Compound	Method	Remark	Sheet density [10¹²/cm²]	Mean barrier height [eV]	Least buckling of a nitride plane [Å]	Depth of the electron gas [Å]	Subband splitting [eV]
+0%-strained AlN/GaN heterojunction with a 14 ML barrier, a top contact of TiC and In incorporated in channel plane 3	LDA	planes in order from the GaN	29.0	2.21	0.54	5.41	0.986
TiN/AlN (12 ML)/GaN at a strain of −2.4% with In in channel plane 3	PBE	planes in order from the GaN	27.2	1.91	0.61	5.94	1.18
NbN on nitride planes Al·Al·Al·Al·Al·Al·Al on GaN at −2.4% strain, In in channel plane 2	LDA	planes in order from the GaN	15.9	1.95	0.59	3.49	1.09